MoReS$_3$Te (P3m1, No. 156), selenium atom occupying a tellurium lattice site, substituted fraction x = 1/4 by revTPSS (remark: doubtful: it includes the strain energy of another functional's geometry) → substitution energy E$_{sub}$ -0.77 eV
rutile tin dioxide, nitrogen atom occupying an oxygen lattice site, substituted fraction x = 1/16 by DFT-PBEsol → substitution energy E$_{sub}$ 4.52 eV